We ran WC on a nanosheet of NbMoS4 and found that its energy of formation is -1.08 eV per atom.
We ran DFT-PBE on TiWO2 in #174 and found that its energy of formation is -1.37 eV per atom.